{"formula": "amorphous SiO2 structure of typical density obtained via bond-switching moves", "case": "one CO molecule, diffusion bottleneck of a single cell, in an Si8O8 ring, centered 2.41 Å from the closest atom of the guest-free glass, closest contact d(C–O) = 2.49 Å", "xc": "rev-vdW-DF2 on r2SCAN+rVV10 geometries", "remark": "not checked against measurements; the glass is a bond-switching model", "percolation barrier for permeation through the glass, measured from the free gas [eV]": 0.76, "bottleneck energy of the easiest diffusion path through the glass, relative to the most stable site [eV]": 0.99}
{"formula": "porous methylated silica glass (SiCOH) containing two CH3 groups per three Si (modeled by Si27C18O45H54)", "case": "one CH4 molecule, at the bottleneck in one periodic cell, closest contact 2.40 Å between H of the gas and H of the glass, opening centred 2.79 Å from the nearest atom of the undisturbed structure", "xc": "r2SCAN+rVV10", "remark": "not checked against measurements; the glass is a bond-switching model; what the saddle joins is unconfirmed; one of the path's saddles is unconfirmed, so the barrier may be too low; a lower path may be missing; the top is approximate, as no saddle converged", "percolation barrier for permeation through the glass, measured from the free gas [eV]": -0.15, "bottleneck energy of the easiest diffusion path through the glass, relative to the most stable site [eV]": 0.11, "zero-point energy (ZPE) correction to the energy barrier for permeation [eV]": 0.05}